C22H18O2 [P-1, #2] (under 0.5 GPa pressure) was studied in PBEsol+D3(BJ) (remark: doubtful), where its hole effective mass mh* harmonically averaged over directions equals 4.041 m_e.